First-principles data

[PET-OMat-S (machine-learned potential)] Mo2ZrC (Cmmm): average volume per atom = 15.0 Å³/atom
[rigid-ion Morse (force field)] Sr2CaMgO4 (I-4m2): average volume per atom = 14.5 Å³/atom